Fd$\bar{3}$m SrPd$_2$(100)/F$\bar{4}$3m InP(110) stack
functional: r2SCAN+rVV10
remark: this method failed a lab check: work of separation
work of separation: 1.69 J/m²

P$\bar{3}$m1 BaMg$_2$As$_2$(10$\bar{1}$1)/P$\bar{3}$m1 Tm$_2$O$_2$S(01$\bar{1}$1) stack
functional: r2SCAN+rVV10
work of separation: 0.796 J/m²
shortest distance across: 1.97 Å
interface dipole: -0.277 eV

Pm$\bar{3}$m HoMg(100)/Fm$\bar{3}$m YSb(100) stack
functional: r2SCAN+rVV10
work of separation: 1.59 J/m²
shortest distance across: 2.94 Å
contact potential: -1.03 eV

Fm-3m Cu(111) on R-3m As(0001)
functional: r2SCAN+rVV10
work of separation: 1.38 J/m²
shortest distance across: 2.34 Å
contact potential: 0.525 eV